Computed values

transition-state theory on RPBE//r2SCAN+rVV10 gives the etch step (*O)3Si(SH) + HF(g) → (*O)2SiF(SH) + *OH (HF breaking the Si-O back bond) on (101)-oriented α-cristobalite SiO2 with 4.9 single surface silanol groups per square nanometer (periodic slab with a lateral area of 1.63 nm²) (remark: r2SCAN+rVV10 missed its lab check on barriers) a log10 of the elementary-step rate per free surface site in s⁻¹ from the gas at p = 1 Torr and T = 25 °C of -17.1, a log10 of the elementary-step rate per free surface site in s⁻¹ from the gas at p = 1 Torr and T = 250 °C of -8.8, a log10 of the elementary-step rate per free surface site in s⁻¹ from the gas at p = 1 Torr and T = 600 °C of -4.4, a common logarithm of the rate coefficient in s⁻¹ for crossing the barrier from the adsorbed state at 25 °C of -11.7, a common logarithm of the rate coefficient in s⁻¹ for crossing the barrier from the adsorbed state at 250 °C of -1.6 and a common logarithm of the rate coefficient in s⁻¹ for crossing the barrier from the adsorbed state at 600 °C of 3.7.
transition-state theory on RPBE//r2SCAN+rVV10 gives the reaction SiH2Cl2(g) → SiH2Cl* + Cl* (dissociative adsorption) at neighbouring atoms of two dimers in one row (bare Ge and bare Ge) on hydrogen-passivated (2×1) reconstruction of the silicon (001) surface, outside the reaction site (2.36 nm² slab cell) (remark: r2SCAN+rVV10 missed its lab check on barriers; a barrierless path may exist) a common logarithm of the barrier-crossing frequency per free site, in s⁻¹, from the gas at 1 Torr and 400 °C of -2.3, a common logarithm of the barrier-crossing frequency per free site, in s⁻¹, from the gas at 1 Torr and 600 °C of -1.4, a common logarithm of the barrier-crossing frequency per free site, in s⁻¹, from the gas at 1 Torr and 800 °C of -0.8 and a common logarithm of the barrier-crossing frequency per free site, in s⁻¹, from the gas at 1 Torr and 1000 °C of -0.3.
transition-state theory on rev-vdW-DF2//r2SCAN+rVV10 predicts that the reaction SiHCl3(g) → SiHCl2* + Cl* (dissociative adsorption; the two halves go to the two atoms of one dimer) at whichever two nearby dimer atoms give the lowest path (bare Si and bare Si) on clean Si(001)-2×1, strained by −1.5% in its plane (2.29 nm² cell) (remark: r2SCAN+rVV10 missed its lab check on barriers) has a common logarithm of the barrier-crossing frequency per free site, in s⁻¹, from the gas at 1 Torr and 400 °C of 2.1, a common logarithm of the barrier-crossing frequency per free site, in s⁻¹, from the gas at 1 Torr and 600 °C of 1.9, a common logarithm of the barrier-crossing frequency per free site, in s⁻¹, from the gas at 1 Torr and 800 °C of 1.9, a common logarithm of the barrier-crossing frequency per free site, in s⁻¹, from the gas at 1 Torr and 1000 °C of 1.8, a log10 of the rate coefficient in s⁻¹ for crossing the barrier out of the adsorbed state at 400 °C of 10.5 and a log10 of the rate coefficient in s⁻¹ for crossing the barrier out of the adsorbed state at 600 °C of 10.8.
transition-state theory on rev-vdW-DF2//r2SCAN+rVV10 gives the reaction Si2H6(g) → Si2H5* + H* (dissociative adsorption; Si2H5 goes to the Ge rest atom and H to the Ge adatom) at an adatom and the nearest rest atom (bare Ge and bare Ge) on unpassivated Ge(111)-2×2 surface with germanium adatoms (1.66 nm² slab cell) (remark: r2SCAN+rVV10 missed its lab check on barriers; a lower path may exist) a common logarithm of the barrier-crossing frequency per free site, in s⁻¹, from the gas at 1 Torr and 300 °C of -2.9, a common logarithm of the barrier-crossing frequency per free site, in s⁻¹, from the gas at 1 Torr and 400 °C of -2.2, a common logarithm of the barrier-crossing frequency per free site, in s⁻¹, from the gas at 1 Torr and 500 °C of -1.6, a log10 of the rate coefficient in s⁻¹ for crossing the barrier out of the adsorbed state at 300 °C of 4.0, a log10 of the rate coefficient in s⁻¹ for crossing the barrier out of the adsorbed state at 400 °C of 5.0 and a log10 of the rate coefficient in s⁻¹ for crossing the barrier out of the adsorbed state at 500 °C of 5.7.